Simulation summary

adsorbed Ni atom on an isolated MoS2 monolayer (2H polytype) with both in-plane lattice constants expanded by 4% / r²SCAN+rVV10 / thermodynamically stable charge state with the Fermi level at mid-gap: 0.00 e
WS2 (2H, freestanding monolayer, 2% biaxial tension) with Mo in place of one W atom / rev-vdW-DF2 / thermodynamically stable charge state with the Fermi level at mid-gap: 0.00 e
Co on W's site beside O on Se's site in free-standing monolayer 2H-WSe2 / rev-vdW-DF2 / thermodynamically stable charge state with the Fermi level at mid-gap: 0.00 e